DFT results

* Sr2MgGa3Sn4 (C222): r2SCAN (remark: doubtful: the k-mesh, or the interpolation on it, may be too coarse) lattice constant a 6.928 Å, lattice constant b 7.126 Å, lattice constant c 10.87 Å